| compound | symmetry | system | method | remark | result |
|---|---|---|---|---|---|
| wurtzite AlN with Li on 2.08% of the cation sites and Si on 4.17% of the cation sites | - | stress-free, one quasi-random Al45Si2LiN48 cell, single domain | r2SCAN | not checked against measurements | C11 400 GPa; C12 135 GPa; C13 103 GPa; C33 375 GPa; C44 122 GPa |
| In-substituted wurtzite Ga0.75Sc0.25N (16.7% cation-site substitution) | - | 0 GPa, Ga28Sc12In8N48 quasirandom supercell, single configuration | r2SCAN+rVV10 | - | effective coordination number around Ga 4.0; average bond length l_av of Ga 1.962 angstrom; effective coordination number around In 4.0; average bond length l_av of In 2.132 angstrom; effective coordination number around Sc 4.0; average bond length l_av of Sc 2.084 angstrom |
| hcp calcium | - | - | RPBE + Boltzmann transport with electron-phonon scattering | the same calculation in r2SCAN missed its lab check on Hall coefficients for a constant mean free path; may not be converged; the functionals disagree on the Hall coefficient's sign | ordinary R_H at 295 K (H ∥ a, low-field limit, negative if electron-like) -0.389 ×10⁻¹⁰ m³/C; low-field ordinary Hall coefficient R_H at 295 K for B ∥ c 1.06 ×10⁻¹⁰ m³/C; directionally averaged low-field Hall coefficient R_0 at T = 295 K 0.095 ×10⁻¹⁰ m³/C |
| HfCl2(H2O)5²⁺ (aq) | - | distorted pentagonal bipyramidal, singlet | ωB97M-V/SMD//B3LYP-D4 with no outer waters | - | IAO charge on Hf 1.60 e; average Cl ligand charge (IAO) -0.43 e; mean IAO charge of the aqua ligands 0.25 e; maximum hydrogen IAO charge 0.459 e |
| MoO2Cl2 on the Si-terminated (110) surface of Mo5Si3 | - | - | r2SCAN+rVV10//rev-vdW-DF2 | the same calculation in rev-vdW-DF2 missed its lab check | E_ads (negative if bound) -3.02 eV; ΔE_form (ref. Mo(s), HCl(g), H2O(g), H2(g)) -3.34 eV |
| fluorine substituting for oxygen in amorphous indium gallium zinc oxide (In:Ga:Zn = 1:2:1) | - | E_F at the CBM, chemical potentials referenced to ½F2 and ½O2 | HISS | a learned potential made the glass; not checked against measurements; some of its traps are shallow in r2SCAN, and may ionise in a larger cell | standard deviation of the defect formation energy across sites (q = -1) 0.40 eV |
| Ru(0001) (clean surface) | - | reaction Hf(MeCp)2Me(OMe) → C14H19HfO* + H* (by C-H scission; Hf(MeCp)2Me(OMe) = methoxo(methyl)bis(methylcyclopentadienyl)hafnium) at a full inhibitor layer of acetylacetone (enol) (bound by Hacac → C5H7O2* + ½ H2; 2.5 per nm²), less one molecule per cell,, 1.57 nm² of surface per supercell | r2SCAN+rVV10 | not checked against measurements | energy of the transition state with respect to the separated reactants -0.22 eV; activation energy from the adsorbed state 1.07 eV; ΔE‡ shift of the TS level by the inhibitor (inhibited − uninhibited, best site on each) 2.10 eV; reaction energy from the separated reactants to the adsorbed products -0.87 eV |
| gaseous TiCp(NH2)2 | - | name: diamido(cyclopentadienyl)titanium | binary-encounter-Bethe (BEB) theory on Hartree-Fock orbitals with an ωB97M-V threshold | not checked against measurements; Hartree-Fock's electronic state may differ from DFT's | total electron-impact ionization cross section Q_ion(8 eV) 0.884 Å²; total electron-impact ionization cross section Q_ion(10 eV) 2.01 Å²; total electron-impact ionization cross section Q_ion(12 eV) 3.52 Å²; total electron-impact ionization cross section Q_ion(15 eV) 5.64 Å²; total electron-impact ionization cross section Q_ion(20 eV) 9.79 Å²; total electron-impact ionization cross section Q_ion(30 eV) 15.7 Å² |
| gaseous CrI3⁺ | - | quintet, rearranged, cation of: chromium triiodide | ωB97X-D3(BJ) | - | zero-point energy correction 0.058 eV |
| YNiGe2 | Cmcm | geometry optimized at the r²SCAN level, axis convention a < c < b | LAK | - | ballistic conductance per unit area across the (001) plane 0.556 ×10¹⁵ S/m²; ballistic conductance per unit area across the (100) plane 0.530 ×10¹⁵ S/m²; ballistic conductance per unit area across the (010) plane 0.385 ×10¹⁵ S/m²; ballistic conductance per unit area across the (110) plane 0.527 ×10¹⁵ S/m²; ballistic conductance per unit area across the (101) plane 0.535 ×10¹⁵ S/m²; ballistic conductance per unit area across the (011) plane 0.551 ×10¹⁵ S/m² |
| gas-phase dissociation Mo(CO)4(PMe3) → Mo(CO)4 + PMe3 | - | - | ωB97M-V//ωB97X-D3(BJ) | not checked against measurements | BDE(0 K) 1.80 eV |
| diamond cubic silicon | Fd-3m | nearest-neighbor Fe_i–Ge_Si pair, charge +1, spin 3/2, about Cs symmetry, nucleus: Si with 4 Si at 2.36 to 2.43 Å and 1 Fe at 2.68 Å, 2.68 Å from the atom with the most spin | DD-PBE0 on HSE06 geometries | - | integrated spin magnetization in the atom's Voronoi volume 0.025 electrons |
| gas-phase electron-impact dissociative ionization e + GeH(OH) → GeH⁺ + OH + 2e | - | - | PBE0-D3(BJ)//ωB97X-D3(BJ) | not checked against measurements | 0 K thermochemical threshold energy 12.00 eV |
| Pd at the Σ5 (310)[001] symmetric tilt grain boundary in fcc Cu | - | one solute atom per 0.81 nm² | r2SCAN | only its sign was checked against measurements | ΔW_sep per solute atom (Rice-Wang), solute at the most stable site of either fracture surface, negative for embrittlement 0.35 eV; change in work of separation per unit area (solute at its most stable site on either fracture surface) 0.07 J/m² |
| face-centered cubic gold | - | nearest-neighbor V_Au–Pt_Au pair, ground-state configuration along the migration path | r2SCAN | a rival form or path lies close; the same calculation in PBEsol missed its lab check | lowest principal elastic dipole moment (positive sign: defect expands the lattice) -10.5 eV; intermediate eigenvalue of the elastic dipole tensor (positive for lattice expansion) -10.1 eV; largest principal value of the elastic dipole tensor (positive for lattice expansion) -10.1 eV |
| clean Cu(111) surface versus an a-HfO2 surface with 6.7 OH groups per nm² | - | initial uptake of pentakis(dimethylamido)tantalum with no inhibitor, under 10 Pa of precursor | transition-state theory on r2SCAN+rVV10 (no better than guessing on published processes) | this method missed its lab check on sticking probabilities; first steps on ideal surfaces, not a film's selectivity; one patch of a glass that a learned potential made; this approach missed its lab check on selectivity; uptake on Cu(111) may be too high; uptake on HfO2 may be too high | log10 of the uptake rate ratio of Cu(111) to HfO2 at 150 °C 0.0; log10 of the uptake rate ratio of Cu(111) to HfO2 at 250 °C 0.0; log10 of the uptake rate ratio of Cu(111) to HfO2 at 350 °C -0.2 |
| SiC | F-43m | in tension along [110], other stresses relaxed | r2SCAN | this method missed its lab check | ideal tensile strength (first maximum of the true stress) 57.0 GPa; ideal strength normalized by Young's modulus 0.116 |
| rock-salt magnesia | - | point defect La_Mg, 1×10²⁰ cm⁻³ of defects in the +1 charge state, neglecting phonon-carrier scattering | PBEsol (partly with r2SCAN force constants) + T-matrix and Boltzmann transport | the same calculation in r2SCAN missed its lab check on dopants that give free carriers | mean phonon-defect scattering rate at 2 THz (mass perturbation only) 4.2 ns⁻¹; mean phonon-defect scattering rate at 3 THz (mass perturbation only) 82 ns⁻¹; mean phonon-defect scattering rate at 4 THz (mass perturbation only) 400 ns⁻¹; mean phonon-defect scattering rate at 6 THz (mass perturbation only) 55 ns⁻¹; mean phonon-defect scattering rate at 8 THz (mass perturbation only) 26 ns⁻¹; mean phonon-defect scattering rate at 12 THz (mass perturbation only) 20 ns⁻¹ |
| dissociation of cyclo[C(CH2CH3)(SiI)CHCHCHCH]* into cyclo[C(CH2CH3)(Si)CHCHCHCH]* and I* on the Si-terminated IrSi(011) surface (axes b < a < c) | - | - | harmonic transition-state theory on RPBE//rev-vdW-DF2 | the saddle has no imaginary mode on a rigid slab | log10 of the rate constant of the forward reaction in s⁻¹ at 200 °C 13.0; log10 of the rate constant of the forward reaction in s⁻¹ at 300 °C 13.1; log10 of the rate constant of the forward reaction in s⁻¹ at 400 °C 13.1; log10 k_b (s⁻¹ per site, unit coverages) at 300 °C 9.8 |
| reaction PtCl2(CO)2(g) + Si2H6(g) → PtSi(s) + SiCl2(g) + 2 CO(g) + 3 H2(g) | - | - | RPBE//rev-vdW-DF2 | this method missed its lab check, putting depositions too far uphill | ΔE_elec of reaction -0.25 eV; reaction Gibbs energy at 200 °C with all gaseous species at partial pressures of 1 bar -2.86 eV; reaction Gibbs energy at 300 °C with all gaseous species at partial pressures of 1 bar -3.34 eV; reaction Gibbs energy at 400 °C with all gaseous species at partial pressures of 1 bar -3.83 eV |
| HZO (HfZrO4) | Pc | point defect Sb_Hf, polar orthorhombic, layer-by-layer Hf/Zr ordering on (001), defect charge -2, total spin 1/2, defect point group ≈ C1 | HSE06 | this charge is never the stable one; a lower, rearranged state exists | total hafnium spin population 0.04 electrons; total oxygen spin population 0.31 electrons; total antimony spin population 0.06 electrons; total zirconium spin population 0.59 electrons |
| an isolated pair of neutral Sc and Br atoms | - | lowest electronic state found, relative to the separate atoms | scalar-relativistic PBE0 | not checked against measurements | interaction energy ΔE_int at 1.2 Å 54.72 eV; interaction energy ΔE_int at 1.3 Å 36.55 eV; interaction energy ΔE_int at 1.4 Å 23.39 eV; interaction energy ΔE_int at 1.5 Å 14.37 eV; interaction energy ΔE_int at 1.6 Å 8.108 eV; interaction energy ΔE_int at 1.8 Å 0.818 eV |
| cristobalite-like germanium diselenide | I-42d | point defect Ga_Ge | HSE06 | not checked against measurements | q_max (stable charge states) 1 e; minimum stable charge q_min -1 e |
| chlorine substituting for oxygen in amorphous indium gallium zinc oxide (In:Ga:Zn = 1:1:4) | - | O site originally coordinated by two Zn at 1.97 and 1.97 Å and two In at 2.08 and 2.48 Å | HISS | a learned potential made the glass; not checked against measurements; one site in one model; includes a lasting rearrangement of the glass | transition level (−/+) below E_c -0.64 eV |